Compound	Space group	Theory	Result
yttrium magnesium rhodium oxide (Y2MgRhO6)	P21/c, no. 14	DFT (r2SCAN)	zz component of the Rh electric-field-gradient tensor in its principal axis system -17.7 ×10²¹ V/m²; η of the EFG at Rh 0.13
cesium silver iron fluoride (CsAgFeF6)	Pnma, no. 62	r2SCAN+U	zz component of the Fe electric-field-gradient tensor in its principal axis system 4.64 ×10²¹ V/m²; η of the EFG at Fe 0.39
calcium cadmium bromide (CaCd3Br8)	R-3m, no. 166	r2SCAN+rVV10	zz component of the Ca electric-field-gradient tensor in its principal axis system 0.48 ×10²¹ V/m²; η of the EFG at Ca 0.00; magnitude of e²qQ/h at the Ca site 0.470 MHz; highest nuclear quadrupole resonance frequency of calcium 0.101 MHz; zz component of the Cd electric-field-gradient tensor in its principal axis system 1.24 ×10²¹ V/m²; η of the EFG at Cd 0.61
KYPo2	R-3m, no. 166	r2SCAN+rVV10	zz component of the Po electric-field-gradient tensor in its principal axis system -0.189 ×10²¹ V/m²; η of the EFG at Po 0.00